Computed values

DFT-r2SCAN gives the 193Ir Mössbauer spectrum of LaIrZnAl in R3m an Ir isomer shift relative to Ir metal of 1.23 mm/s.

DFT-r2SCAN gives the Mössbauer hyperfine parameters of 193Ir in Rb3IrO6 in P4/mnc, tetragonal an Ir isomer shift relative to Ir metal of 3.03 mm/s.

DFT-r2SCAN gives the Mössbauer hyperfine parameters of 193Ir in NiRhIrPd in P4mm, tetragonal an Ir isomer shift relative to Ir metal of 0.65 mm/s.

DFT-r2SCAN gives the 193Ir Mössbauer spectrum of Y6NiIr in Pmc21 an Ir isomer shift relative to Ir metal of 2.71 mm/s.

DFT-r2SCAN gives the Mössbauer hyperfine parameters of 193Ir in FeIrAs6 in C2/m, monoclinic an Ir isomer shift relative to Ir metal of -0.03 mm/s.

DFT-r2SCAN predicts that the Mössbauer hyperfine parameters of 193Ir in Y2IrSi2 in P4/mbm, tetragonal has an Ir isomer shift relative to Ir metal of -0.05 mm/s.

DFT-r2SCAN predicts that the 193Ir Mössbauer spectrum of LaIr in Cmcm has an Ir isomer shift relative to Ir metal of 2.10 mm/s.

DFT-r2SCAN predicts that the Mössbauer hyperfine parameters of 193Ir in Y3Ir2Ge2 in Pbcm, orthorhombic has an Ir isomer shift relative to Ir metal of 0.76 mm/s.

DFT-r2SCAN predicts that the Mössbauer hyperfine parameters of 193Ir in Zr2IrZn in Amm2, orthorhombic has an Ir isomer shift relative to Ir metal of 2.06 mm/s.

r2SCAN+rVV10 gives the 193Ir Mössbauer spectrum of Sr3Ir in Cmcm an Ir isomer shift relative to Ir metal of 2.14 mm/s.

DFT-r2SCAN gives the Mössbauer hyperfine parameters of 193Ir in Sr3NiIr2O9 in P-3m1, trigonal an Ir isomer shift relative to Ir metal of -0.25 mm/s.

DFT-r2SCAN gives the Mössbauer hyperfine parameters of 193Ir in Fe6IrGe in P4/mmm, tetragonal an Ir isomer shift relative to Ir metal of 0.82 mm/s.

r2SCAN+rVV10 predicts that the Mössbauer hyperfine parameters of 193Ir in Sr2IrGa in R3m, rhombohedral has an Ir isomer shift relative to Ir metal of 1.27 mm/s.

DFT-r2SCAN predicts that the Mössbauer hyperfine parameters of 193Ir in Ca8IrBi2 in C2/m, monoclinic has an Ir isomer shift relative to Ir metal of 2.00 mm/s.

DFT-r2SCAN predicts that the 193Ir Mössbauer spectrum of VRu2Ir in Amm2 has an Ir isomer shift relative to Ir metal of 1.24 mm/s.

DFT-r2SCAN predicts that the Mössbauer hyperfine parameters of 193Ir in CaIrGa3Al in Pmma, orthorhombic has an Ir isomer shift relative to Ir metal of 0.48 mm/s.

DFT-r2SCAN gives the 193Ir Mössbauer spectrum of Mg4Ir2B3 in C2/m an Ir isomer shift relative to Ir metal of 1.20 mm/s.

DFT-r2SCAN predicts that the Mössbauer hyperfine parameters of 193Ir in LaIrCuGe2 in I-4m2, tetragonal has an Ir isomer shift relative to Ir metal of -0.13 mm/s.

DFT-r2SCAN gives the 193Ir Mössbauer spectrum of V6MoIr in Amm2 an Ir isomer shift relative to Ir metal of 2.08 mm/s.

DFT-r2SCAN predicts that the Mössbauer hyperfine parameters of 193Ir in Sr2PtIrN2 in Pmmm, orthorhombic has an Ir isomer shift relative to Ir metal of 1.82 mm/s.

DFT-r2SCAN gives the Mössbauer hyperfine parameters of 193Ir in Ti3NiIr2Zn2Al in Amm2, orthorhombic an Ir isomer shift relative to Ir metal of 1.59 mm/s.

DFT-r2SCAN gives the Mössbauer hyperfine parameters of 193Ir in Ir2ZnSn2 in Immm, orthorhombic an Ir isomer shift relative to Ir metal of -0.47 mm/s.

DFT-r2SCAN predicts that the Mössbauer hyperfine parameters of 193Ir in Na2CdIrF8 in Cmmm, orthorhombic has an Ir isomer shift relative to Ir metal of -1.62 mm/s.

DFT-r2SCAN gives the 193Ir Mössbauer spectrum of MnIrPd6 in Fm-3m an Ir isomer shift relative to Ir metal of 0.17 mm/s.

DFT-r2SCAN gives the Mössbauer hyperfine parameters of 193Ir in Ca4IrGa in C2/c, monoclinic an Ir isomer shift relative to Ir metal of 1.73 mm/s.

DFT-r2SCAN gives the Mössbauer hyperfine parameters of 193Ir in Cs2K2IrO6 in C2/m, monoclinic an Ir isomer shift relative to Ir metal of 2.29 mm/s.

DFT-r2SCAN predicts that the 193Ir Mössbauer spectrum of MgIr2Zn3 in Cmmm has an Ir isomer shift relative to Ir metal of -0.84 mm/s.

DFT-r2SCAN predicts that the 193Ir Mössbauer spectrum of BaIrAl in Pnma has an Ir isomer shift relative to Ir metal of 1.85 mm/s.

DFT-r2SCAN predicts that the Mössbauer hyperfine parameters of 193Ir in LiSm2IrO6 in P2_1/c, monoclinic has an Ir isomer shift relative to Ir metal of 0.08 mm/s.

DFT-r2SCAN predicts that the Mössbauer hyperfine parameters of 193Ir in MnIrCuGa in F-43m, cubic has an Ir isomer shift relative to Ir metal of -0.19 mm/s.

DFT-r2SCAN gives the 193Ir Mössbauer spectrum of Ti3WIr2 in P4/mmm an Ir isomer shift relative to Ir metal of 1.23 mm/s.

DFT-r2SCAN gives the Mössbauer hyperfine parameters of 193Ir in Mg2PtIrO8 in Cmmm, orthorhombic an Ir isomer shift relative to Ir metal of 1.34 mm/s.